- BeNH (space group P4/nmm), carriers: electrons: a thermal average over PBEsol's bands (fitted to HSE06's) conduction-band conductivity mass m*_σ based on HSE06 band energies 0.498 m0
- 2H-lead iodide (space group P-3m1, trigonal), carriers: electrons: a thermal average over PBEsol's bands (fitted to HSE06's, with spin-orbit coupling) conduction-band conductivity mass m*_σ based on HSE06 band energies 0.357 m0
- Pb2SeBr2 (space group P-3m1, trigonal), carriers: electrons: a thermal average over PBEsol's bands (fitted to HSE06's, with spin-orbit coupling) conduction-band conductivity mass m*_σ based on HSE06 band energies 0.301 m0
- rock-salt BaTe (space group Fm-3m), carriers: electrons: a thermal average over PBEsol's bands (fitted to HSE06's, with spin-orbit coupling) conduction-band conductivity mass m*_σ based on HSE06 band energies 0.380 m0
- Li3Zn2SbO6 (space group C2/m, monoclinic), carriers: electrons: a thermal average over PBEsol's bands (fitted to HSE06's) conduction-band conductivity mass m*_σ based on HSE06 band energies 0.430 m0
- tetragonal germanium dioxide, carriers: electrons: a thermal average over PBEsol's bands (fitted to HSE06's) conduction-band conductivity mass m*_σ based on HSE06 band energies 0.280 m0
- CsCl-type thallium bromide (space group Pm-3m, cubic), carriers: electrons: a thermal average over PBEsol's bands (fitted to HSE06's, with spin-orbit coupling) conduction-band conductivity mass m*_σ based on HSE06 band energies 0.304 m0
- Mg3ZnO4 (space group Pm-3m), carriers: electrons: a thermal average over PBEsol's bands (fitted to HSE06's) conduction-band conductivity mass m*_σ based on HSE06 band energies 0.311 m0